Calculated properties

RPBE gives boundary diffusion of B in hcp Ru along the (11-23)[1-100] symmetric tilt boundary (remark: the same calculation in r2SCAN missed its lab check) a segregation energy relative to the most stable site in bulk Ru (negative = favourable) of -1.93 eV.